compound	symmetry	method	result
monoclinic Sr2TiVO6	C2/m, No. 12	r²SCAN+U	average atomic basin volume of strontium from Bader analysis 15.3 Å3; average atomic basin volume of titanium from Bader analysis 6.6 Å3; average atomic basin volume of vanadium from Bader analysis 6.6 Å3; average atomic basin volume of oxygen from Bader analysis 12.2 Å3
triclinic Y6CoCl10	P-1, No. 2	r²SCAN+rVV10	average atomic basin volume of yttrium from Bader analysis 15.8 Å3; average atomic basin volume of cobalt from Bader analysis 29.9 Å3; average atomic basin volume of chlorine from Bader analysis 32.4 Å3
Rb3Ga(IO3)6	P-1	r2SCAN meta-GGA	average atomic basin volume of rubidium from Bader analysis 25.7 Å3; average atomic basin volume of gallium from Bader analysis 7.2 Å3; average atomic basin volume of iodine from Bader analysis 16.2 Å3; average atomic basin volume of oxygen from Bader analysis 16.2 Å3
trigonal TlLaCdCl6	P-31c, No. 163	r²SCAN+rVV10	average atomic basin volume of thallium from Bader analysis 32.8 Å3; average atomic basin volume of lanthanum from Bader analysis 21.1 Å3; average atomic basin volume of cadmium from Bader analysis 15.9 Å3; average atomic basin volume of chlorine from Bader analysis 34.6 Å3
tetragonal Ti2Fe2Ir2ZnAl	P-4m2, No. 115	r2SCAN meta-GGA	average atomic basin volume of titanium from Bader analysis 8.9 Å3; average atomic basin volume of iron from Bader analysis 13.3 Å3; average atomic basin volume of iridium from Bader analysis 23.2 Å3; average atomic basin volume of zinc from Bader analysis 11.2 Å3; average atomic basin volume of aluminum from Bader analysis 5.2 Å3
Fe5Co3	R-3m	r2SCAN meta-GGA	average atomic basin volume of iron from Bader analysis 11.1 Å3; average atomic basin volume of cobalt from Bader analysis 11.9 Å3
CsNaMgI4	P21/m	r²SCAN+rVV10	average atomic basin volume of cesium from Bader analysis 41.1 Å3; average atomic basin volume of sodium from Bader analysis 11.4 Å3; average atomic basin volume of magnesium from Bader analysis 6.9 Å3; average atomic basin volume of iodine from Bader analysis 57.9 Å3
ZrAlB4	P6/mmm	r2SCAN meta-GGA	average atomic basin volume of zirconium from Bader analysis 12.3 Å3; average atomic basin volume of aluminum from Bader analysis 4.2 Å3; average atomic basin volume of boron from Bader analysis 10.0 Å3
HgGeSe	Pmn21	r²SCAN+rVV10	average atomic basin volume of mercury from Bader analysis 31.2 Å3; average atomic basin volume of germanium from Bader analysis 19.8 Å3; average atomic basin volume of selenium from Bader analysis 27.9 Å3
orthorhombic Sc3In	Pmmn, No. 59	r2SCAN meta-GGA	average atomic basin volume of scandium from Bader analysis 17.8 Å3; average atomic basin volume of indium from Bader analysis 39.5 Å3
rhombohedral Sr2MnPdO6	R-3, No. 148	r²SCAN+U	average atomic basin volume of strontium from Bader analysis 14.9 Å3; average atomic basin volume of manganese from Bader analysis 6.7 Å3; average atomic basin volume of palladium from Bader analysis 10.7 Å3; average atomic basin volume of oxygen from Bader analysis 11.6 Å3
monoclinic La2Co2Ge2N	C2/m, No. 12	r2SCAN meta-GGA	average atomic basin volume of lanthanum from Bader analysis 21.4 Å3; average atomic basin volume of cobalt from Bader analysis 13.7 Å3; average atomic basin volume of germanium from Bader analysis 22.4 Å3; average atomic basin volume of nitrogen from Bader analysis 12.2 Å3
monoclinic Ag3Cl8	C2/m, No. 12	r²SCAN+rVV10	average atomic basin volume of silver from Bader analysis 18.0 Å3; average atomic basin volume of chlorine from Bader analysis 27.1 Å3
cubic Pd2CuSb	Fm-3m, No. 225	r2SCAN meta-GGA	average atomic basin volume of palladium from Bader analysis 16.6 Å3; average atomic basin volume of copper from Bader analysis 11.9 Å3; average atomic basin volume of antimony from Bader analysis 17.8 Å3
monoclinic Sm2MgIrO6	P2_1/c, No. 14	r2SCAN meta-GGA	average atomic basin volume of samarium from Bader analysis 14.7 Å3; average atomic basin volume of magnesium from Bader analysis 4.4 Å3; average atomic basin volume of iridium from Bader analysis 11.9 Å3; average atomic basin volume of oxygen from Bader analysis 12.2 Å3
orthorhombic SrAu3Ga5	Cmcm, No. 63	r2SCAN meta-GGA	average atomic basin volume of strontium from Bader analysis 20.6 Å3; average atomic basin volume of gold from Bader analysis 26.9 Å3; average atomic basin volume of gallium from Bader analysis 16.3 Å3